Computed values

At the r2SCAN meta-GGA level, Ag<sub>6</sub>LaSi<sub>2</sub> [P4/mmm, #123] shows a density of states within about 0.2 eV of the Fermi level of 0.388 states/eV per atom, an elastic constant C11 of 138.8 GPa, an elastic constant C12 of 65.86 GPa, an elastic constant C13 of 88.13 GPa and an elastic constant C44 of 45.32 GPa.

According to GGA-PBEsol, Au<sub>6</sub>PdTi [C2/m, #12] (+1% uniaxial strain along [100]) has a density of states within about 0.2 eV of the Fermi level of 0.608 states/eV per atom, an energy relative to the unstrained cell of 0.481 meV/atom and a uniaxial stress, positive in tension of 0.847 GPa.

According to DFT-LDA, AgAlRhTi [I-4m2, #119] (on the lattice of TiCoAgAl) has a density of states within about 0.2 eV of the Fermi level of 0.793 states/eV per atom and a mean Fermi velocity of 2.683 10⁵ m/s.

At the HSE06 hybrid DFT level, Ag<sub>2</sub>Ca<sub>3</sub>Ga [P4/mmm, #123] shows a density of states within about 0.2 eV of the Fermi level of 0.568 states/eV per atom, a shear modulus (Hill average) of 19.59 GPa, a Young's modulus (Hill average) of 49.65 GPa, an elastic constant C13 of 28.60 GPa, an elastic constant C44 of 26.79 GPa and a Poisson's ratio (Hill average) of 0.267.

At the rVV10 level, L12 In<sub>3</sub>U (remark: not the ground state) shows a density of states within about 0.2 eV of the Fermi level of 0.788 states/eV per atom, a mean Fermi velocity of 3.735 10⁵ m/s, a spin polarisation near the Fermi level of 36.95 %, a shear modulus (Hill average) of 38.08 GPa, a Young's modulus (Hill average) of 94.99 GPa and an elastic constant C11 of 102.3 GPa.

At the rSCAN level, Ge<sub>2</sub>Rh [Fm-3m, #225] shows a density of states within about 0.2 eV of the Fermi level of 0.388 states/eV per atom and a mean Fermi velocity of 7.829 10⁵ m/s.

At the r2SCAN meta-GGA level, Au<sub>3</sub>BaSr [Amm2, #38] (at 6 GPa) shows a density of states within about 0.2 eV of the Fermi level of 0.409 states/eV per atom.

At the SOGGA level, Nb<sub>3</sub>Ni<sub>4</sub> [I4/mmm, #139] (+1.5% biaxial strain in the (110) plane, other dimensions held) shows a density of states within about 0.2 eV of the Fermi level of 0.695 states/eV per atom.

According to r2SCAN meta-GGA, AuTi [Pm-3m, #221] (on the lattice of WAu) (remark: doubtful) has a density of states within about 0.2 eV of the Fermi level of 0.778 states/eV per atom.

At the GGA-PBEsol level, Cs<sub>2</sub>I<sub>6</sub>U [P-3m1, #164] (remark: doubtful) shows a density of states within about 0.2 eV of the Fermi level of 1.192 states/eV per atom and a spin polarisation near the Fermi level of 100 %.

At the GGA-PBEsol level, ScTiPd6 [P4/mmm] (+2% biaxial strain in the (001) plane, other dimensions held) (remark: doubtful) shows a density of states within about 0.2 eV of the Fermi level of 0.535 states/eV per atom.

At the r2SCAN meta-GGA level, Cu<sub>2</sub>Ge<sub>3</sub>SnSr<sub>2</sub> [Amm2, #38] shows a density of states within about 0.2 eV of the Fermi level of 0.328 states/eV per atom.

At the HISS level, MnNiSn [P6<sub>3</sub>/mmc, #194] shows a density of states within about 0.2 eV of the Fermi level of 0.223 states/eV per atom, a spin polarisation near the Fermi level of -8.54 % and a largest spin moment on one atom of 4.245 μB.

According to PBEsol+D3, Bi (bismuth) [P6<sub>3</sub>/mmc, #194] has a density of states within about 0.2 eV of the Fermi level of 0.597 states/eV per atom and a mean Fermi velocity of 12.64 10⁵ m/s.

According to HSE06 hybrid DFT, Ag<sub>2</sub>NiY<sub>3</sub> [P4/mmm, #123] has a density of states within about 0.2 eV of the Fermi level of 0.529 states/eV per atom.

According to BLYP, Cr<sub>2</sub>MnPbSe<sub>6</sub> [R3, #146] has a density of states within about 0.2 eV of the Fermi level of 0.312 states/eV per atom, a spin polarisation near the Fermi level of 94.64 % and a largest spin moment on one atom of 3.377 μB.

According to HSE06 hybrid DFT, AuPdSb<sub>2</sub> [P-3m1, #164] (at 1 GPa) has a density of states within about 0.2 eV of the Fermi level of 0.324 states/eV per atom and a mean Fermi velocity of 9.089 10⁵ m/s.

At the GGA-PBEsol level, Pt<sub>4</sub>Se [P-42<sub>1</sub>c, #114] (remark: doubtful: the average over energy may be far from the value at the Fermi level itself, and can even change the other way) shows a density of states within about 0.2 eV of the Fermi level of 0.493 states/eV per atom.

According to GGA-PBEsol, IrCu6 [R-3m] has a density of states within about 0.2 eV of the Fermi level of 0.466 states/eV per atom.

According to DFT-LDA, AlCu<sub>2</sub>Pd [P4/mmm, #123] has a density of states within about 0.2 eV of the Fermi level of 0.415 states/eV per atom and a mean Fermi velocity of 6.499 10⁵ m/s.

According to SCAN, Se<sub>6</sub>TaTiZr [P3m1, #156] (-3% biaxial strain in the (0001) plane) has a density of states within about 0.2 eV of the Fermi level of 0.358 states/eV per atom.

At the GGA-PBEsol level, CoFeNiPt [Pmmm, #47] (+1% uniaxial strain along [010]) shows a density of states within about 0.2 eV of the Fermi level of 0.754 states/eV per atom, a mean Fermi velocity of 3.620 10⁵ m/s, a spin polarisation near the Fermi level of -39.65 %, a largest spin moment on one atom of 2.852 μB, an energy relative to the unstrained cell of 0.634 meV/atom and a uniaxial stress, positive in tension of 1.798 GPa.

According to BEEF-vdW, MoRhW<sub>2</sub> [R-3m, #166] has a density of states within about 0.2 eV of the Fermi level of 1.130 states/eV per atom and a mean Fermi velocity of 3.807 10⁵ m/s.

At the r2SCAN meta-GGA level, NiPdPtSi<sub>2</sub> [Pmc2<sub>1</sub>, #26] (+1.2% biaxial strain in the (100) plane) shows a density of states within about 0.2 eV of the Fermi level of 0.154 states/eV per atom, an energy relative to the unstrained cell of 1.921 meV/atom and a mean in-plane stress, positive in tension of 1.983 GPa.

At the LAK level, AlGaHf<sub>6</sub>N [F-43m, #216] (on the lattice of Hf6InGaN) shows a density of states within about 0.2 eV of the Fermi level of 0.795 states/eV per atom.

According to vdW-DF3-opt1, Sc2AuAl [P4/mmm] (on the lattice of Sc2AuIn) has a density of states within about 0.2 eV of the Fermi level of 0.678 states/eV per atom and a mean Fermi velocity of 3.572 10⁵ m/s.

At the AM05 level, H<sub>6</sub>LiNa<sub>2</sub>Ni [Fm-3m, #225] shows a density of states within about 0.2 eV of the Fermi level of 0.249 states/eV per atom.

At the HSE06+D3(BJ) level, MoSe<sub>4</sub>Zr [Cm, #8] (on the lattice of TiMoSe4) shows a density of states within about 0.2 eV of the Fermi level of 0.203 states/eV per atom.

According to vdW-DF-cx, Al<sub>4</sub>Ba<sub>2</sub>Ga<sub>3</sub>Ge [P-4m2, #115] (+4.5% biaxial strain in the (001) plane) has a density of states within about 0.2 eV of the Fermi level of 0.326 states/eV per atom.

According to r2SCAN meta-GGA, B19 NbPt (+2.4% shear strain between [010] and [001]) has a density of states within about 0.2 eV of the Fermi level of 0.835 states/eV per atom, a mean Fermi velocity of 4.148 10⁵ m/s, an energy relative to the unstrained cell of 2.007 meV/atom and a shear stress of 1.638 GPa.

At the LDA (VWN) level, MoSeTe [P3m1, #156] (on the lattice of MnSeTe) shows a density of states within about 0.2 eV of the Fermi level of 0.587 states/eV per atom and a mean Fermi velocity of 1.698 10⁵ m/s.

According to MS-PBEl, B<sub>2</sub>GeNb<sub>4</sub>Se [P-6m2, #187] has a density of states within about 0.2 eV of the Fermi level of 0.354 states/eV per atom.